DFT results

SnAs2 in Pa-3, No. 205; r2SCAN+rVV10; density: 6.23 g/cm3; energy relative to the most stable decomposition products: 23 meV/atom; E_coh: 3.24 eV per atom; density of states at the Fermi level: 0.28 per eV per atom
Cd2ZnSe2S in Cmc21; DFT-HSE06; calculated band gap Eg: 1.98 eV
ZrCoCd in Cmcm, No. 63; DFT-r2SCAN; formation energy: -0.20 eV per atom
K2Mn3F8 in Cmmm, No. 65; r2SCAN+U; density: 3.45 g/cm3; energy relative to the most stable decomposition products: 22 meV/atom